reactant complex of the gas-phase ligand exchange ScCp2Cl + Si2H6 → ScHCp2 + SiH3SiH2Cl, total electron spin 0 by ωB97X-D3(BJ) => Sc–Cl distance (bond broken in the reaction) 2.41 Å, Sc-Cl MBO (bond broken on reaction) 0.87, Si–H distance (bond broken in the reaction) 1.50 Å, Si-H MBO (bond broken on reaction) 0.74, d(Sc–H) for the bond formed by the reaction 2.12 Å, Mayer bond order of the Sc–H bond formed in the reaction 0.20